First-principles data

When an O atom (in C6H19N3OTa; bonded to H and Ta; accepting 2 H bonds from O, donating an H bond to O) of the adsorbed product of the step O-Ta(NMe2)4* + H2O → O-Ta(NMe2)3(OH)* + HNMe2 (earlier: Ta(NMe2)5 binds at O-H and loses NMe2 as HNMe2) on α-cristobalite SiO2 (101) with silanol number αOH = 4.9 nm⁻² (single silanols) (coverage = 0.61/nm2) is calculated with r2SCAN ΔSCF on r2SCAN+rVV10 geometries (remark: its lab check passed, but had no case like this; the product may have lower forms), the core-level O 1s binding energy (from the vacuum level of the adsorbate-free surface, calibrated to one measured line) is 536.82 eV, the core-level O 1s binding-energy shift (relative to the substrate's own line) is -1.15 eV, the initial-state part of the O 1s shift (relative to the substrate's own line) is -0.55 eV and the final-state (screening) part of the O 1s shift (relative to the substrate's own line) is -0.60 eV. When a surface O atom (bonded to H and 2 Al, and to Ir of the adsorbate; donating 2 H bonds to O; level with the adsorbate-free surface's top heavy atom; one of 2 alike) beside the adsorbed product of the step O-H* + Ir(acac)3 → O-Ir(acac)2* + Hacac on hydroxylated α-Al2O3(0001) slab carrying 15.3 bridging OH groups per square nanometer of surface (coverage = 0.73/nm2) is calculated with PBEsol ΔSCF on r2SCAN+rVV10 geometries (remark: its lab check passed, but had no case like this; the product may have lower forms), the core-level O 1s binding energy (from the vacuum level of the adsorbate-free surface, calibrated to one measured line) is 536.49 eV and the core-level O 1s binding-energy shift (relative to the substrate's own line) is 2.15 eV. We ran PBEsol ΔSCF on r2SCAN+rVV10 geometries on a surface O atom (bonded to 3 Hf, and to Al of the adsorbate; 1.3 Å below the adsorbate-free surface's top heavy atom) beside intact adsorbed AlMe2(OiPr) on hydroxylated m-HfO2(-111) slab with 2.3 singly coordinated and 2.3 bridge-bonded OH groups per nm² of surface (coverage = 0.76/nm2) (remark: its lab check passed, but had no case like this) and found that its core-level O 1s binding energy (from the vacuum level of the adsorbate-free surface, calibrated to one measured line) is 535.31 eV and its core-level O 1s binding-energy shift (relative to the substrate's own line) is -0.04 eV.